First-principles data

formula  space group  case  theory  remark  result
elemental ruthenium  No. 194  substitutional Co solute on the Ru site at the core of a basal-slip ⟨a⟩ edge dislocation, Burgers vector 1/3⟨11-20⟩, line along ⟨1-100⟩, glide plane (0001), one defect per 9.3 Å of line  PBEsol  -  distance between Co and its closest neighboring atom in the bulk 2.61 Å; Löwdin charge of Co in the bulk 0.36 e
aluminium  No. 225  Co_Al at the (111) intrinsic stacking fault  r2SCAN  -  d_NN(Co), site closest to fault plane 2.673 Å; nearest-neighbor distance of Co far from the fault 2.731 Å; relaxation volume far from the fault -10.7 Å3
one additional Co atom in an amorphous borosilicate network with four B atoms per 15 Si atoms  -  charge 0, mean over cells' lowest sites  r2SCAN  this method missed its lab check; the glass is a bond-switching model  nearest-neighbour distance from Co 1.79 Å
an extra Co atom in hydrogenated amorphous silicon carbide (SiC:H) with 42% H  -  charge 0, mean over cells' lowest sites  r2SCAN  this method missed its lab check; the glass is a bond-switching model  nearest-neighbour distance from Co 1.76 Å
Co_i in amorphous Si2N2O  -  charge +2, mean over cells' lowest sites  r2SCAN  this method missed its lab check; a learned potential made the glass; the guest binds to a flaw of the glass in some cells  nearest-neighbour distance from Co 1.91 Å
interstitial Co impurity in hydrogenated silicon nitride dielectric (amorphous SiN:H, [H] = 20 at.%)  -  charge 0, mean over cells' lowest sites  r2SCAN  this method missed its lab check; the glass is a bond-switching model  nearest-neighbour distance from Co 1.55 Å
wolfram  No. 229  Co solute substituting for W at the edge dislocation with Burgers vector 1/2⟨111⟩, Burgers vector 1/2⟨111⟩, line along ⟨112⟩, glide plane (110), one defect per 7.7 Å of line  PBEsol  -  d_NN(Co) at the dislocation core 2.41 Å; Löwdin charge on Co at the dislocation core 0.38 e; distance from the dislocation core center to the most stable site 1.1 Å; excess Voronoi volume of its most stable site in the clean dislocation core -2.8 %
interstitial Co atom in OSG (SiCOH) with two methyl groups per three Si atoms  -  charge 0, mean over cells' lowest sites  r2SCAN  this method missed its lab check; the glass is a bond-switching model  nearest-neighbour distance from Co 1.57 Å
one excess Co atom in hydrogenated a-SiCN at 39 at.% H  -  charge +3, mean over cells' lowest sites  r2SCAN  this method missed its lab check; the glass is a bond-switching model; charge or spin leaves the guest in some cells  nearest-neighbour distance from Co 1.72 Å